Si40O70 model of amorphous SiOₓ with x = 1.75, reaction Si-Si + HBr → Si-Br + H-Si of one molecule with one Si-Si bond, at one 2.32 Å bond picked as typical, with the attacked Si bonded to 3 O and 1 Si, and the leaving Si to 2 O and 2 Si at angles of 106°, 106° and 117° to the bond by r2SCAN on r2SCAN+rVV10 geometries (remark: not checked against measurements; the glass is a bond-switching model) => energy of the molecule beside the bond before it reacts (relative to the free gas and the empty glass) 2.09 eV
(0001)-oriented wurtzite-phase ZnO, surface-hydroxylated to 5.6 bridging OH groups/nm², Si atom (bonded to H and 3 Cl, and to O of the surface) of intact adsorbed SiHCl3, coverage 0.92 per nm² by r2SCAN ΔSCF on r2SCAN+rVV10 geometries (remark: not checked against measurements; the slab has an unscreened polarization field; at best metastable, as a reacted form is lower; a bond of the surface opens) => core-level Si 2p3/2 binding-energy shift (relative to Si bonded to H and 3 Cl in gaseous SiHCl3) -3.40 eV, initial-state part of the Si 2p3/2 shift (relative to Si bonded to H and 3 Cl in gaseous SiHCl3) -1.97 eV, final-state (screening) part of the Si 2p3/2 shift (relative to Si bonded to H and 3 Cl in gaseous SiHCl3) -1.43 eV
CuAu-type In0.5Ga0.5As, Zr atom occupying a Ga lattice site (ZrGa), an ordered alloy, in its lowest form at each charge by HSE06 (remark: not checked against measurements) => change in formation energy at a hydrostatic volume change of -1.5% (charge +1, Fermi level at the valence band top) 85 meV, change in formation energy at a hydrostatic volume change of +1.5% (charge +1, Fermi level at the valence band top) -82 meV, change in formation energy at -2% biaxial strain in the (001) plane (charge +1, Fermi level at the valence band top) 228 meV, change in formation energy at +2% biaxial strain in the (001) plane (charge +1, Fermi level at the valence band top) -189 meV, change in formation energy at -1% strain under uniaxial stress along [100] of the tetragonal cell (charge +1, Fermi level at the valence band top) 93 meV, change in formation energy at +1% strain under uniaxial stress along [100] of the tetragonal cell (charge +1, Fermi level at the valence band top) -22 meV
ZnF2(101) facet, reaction Zn* + 2 F* + 2 CH4(g) → Zn vacancy + Zn(CH3)2(g) + 2 HF(g) at a top Zn atom (originally bonded to 5 F), 1.32 nm² cell by HSE06-D3(BJ)//r2SCAN+rVV10 (remark: r2SCAN+rVV10 missed its lab check on which materials etch) => overall reaction energy per atom removed 5.11 eV
a Ge dangling bond (backed by three Ge) near the interface of GeO2 on Ge(001), 1.5 Å into the Ge from interface 2, total charge -1, reaction: Ge-H + H in a bond of the channel → bare Ge + H2 by r2SCAN + harmonic transition-state theory (remark: one path at one site in one model; the bonds that change differ from those named; may include a change elsewhere in the stack; an end point may not be fully relaxed; only H's modes are counted; no tunnelling; not checked against measurements) => kinetic isotope effect on the forward rate, hydrogen over deuterium (at 125 °C) 3.0, kinetic isotope effect on the forward rate, hydrogen over deuterium (at 400 °C) 2.0
a single V adatom on Cu(110) by RPBE (remark: the same calculation in r2SCAN+rVV10 missed its lab check on metal adatoms; the adatom is metastable, as it's lower once it enters or rearranges the surface) => adsorption energy from the free atom (negative if bound) -3.072 eV
amorphous GaZnO_x (Ga/Zn = 5/1), O atom (neighbours Ga at 1.81 Å (which has 4 O), Ga at 1.83 Å (4 O), Zn at 2.08 Å (5 O); 2.68 Å from the defect) at an O vacancy (charge 0; the missing O was bonded to 3 Ga; nearest metals Ga at 1.6 Å, Ga at 1.7 Å, Ga at 2.3 Å, Ga at 3.2 Å and Ga at 3.3 Å) by LAK with a full core hole on r2SCAN geometries (remark: such values missed their lab check; a learned potential made the glass; includes a lasting rearrangement of the glass) => shift of the onset of the O K-edge absorption (relative to the same atom without the defect) -0.73 eV, shift of the centroid of the O K-edge absorption (relative to the same atom without the defect) 0.26 eV
GaAlAs2 (P-4m2) with a substitutional Se concentration of 3.4×10²⁰/cm³ (1.56% of As lattice sites), ordered alloy, periodic array of neutral dopants, at the undoped r2SCAN lattice, no spin-orbit coupling by r2SCAN (remark: not checked against measurements) => Fermi level above the conduction band edge (undoped host with as many electrons in rigid bands) 0.357 eV, density of states at the Fermi level (undoped host with as many electrons in rigid bands) 3.3e+21 per eV per cm³
amorphous LaAlO3 network, reaction Al-O + NH3 → Al-NH2 + H-O of one molecule with one Al-O bond, at one 1.81 Å bond picked as typical, with the attacked Al bonded to 4 O, and the leaving O to 2 Al and 2 La at angles of 94°, 97° and 158° to the bond by PBE0-D3(BJ) on r2SCAN+rVV10 geometries (remark: a learned potential made the glass; the attacked bond doesn't fully break; the search may have missed a lower form) => calculated gap of the cell at Γ (in the product) 5.89 eV
β-Si3N4 (P63/m), C on Si's site next to C on Si's site, net spin 0 μB at charge 0 and 1 μB at charge -1, in a metastable form at charge -1 by HSE06 + one-dimensional multiphonon theory (remark: one charge is never the lowest (negative U); the pair isn't bound at some charges; such values missed their lab check badly, and real capture can be far faster) => direct multiphonon capture cross-section at 300 K (electron capture at charge 0) 1.4e-19 cm², direct multiphonon capture cross-section at 150 K (electron capture at charge 0) 1.8e-19 cm², direct multiphonon capture cross-section at 450 K (electron capture at charge 0) 1.6e-19 cm², direct multiphonon capture coefficient at 300 K (electron capture at charge 0) 1.9e-12 cm³/s, activation energy of the capture cross-section near 300 K (electron capture at charge 0) 0.00 eV
clean Co(0001), reaction Cu(acac)2 → Cu(acac)* + acac* (dissociative adsorption), 0.84 nm² cell by rev-vdW-DF2//r2SCAN+rVV10 (remark: r2SCAN+rVV10 missed its lab check on barriers; a barrierless path may exist; a higher saddle may lie on the way; crowded by its periodic images; the saddle covers only a later part of the step; the saddle covers only part of the step) => reverse barrier 0.48 eV
(100) germanium with a 2×1 dimer reconstruction and every dimer atom singly H-terminated, etch step (*Ge)2(*GeH)GeH + Br(g) → (*Ge)2(*GeH)Ge• + HBr(g) (Br• taking H), 1.28 nm² cell by HSE06-D3(BJ)//r2SCAN+rVV10 (remark: not checked against measurements; a state is metallic, and so sensitive to the k-mesh; its electronic state is in doubt; the gas has taken charge in one state, which semilocal DFT tends to put too low; without the halogen atom's spin-orbit coupling) => adsorption energy before reaction (negative if bound) -1.17 eV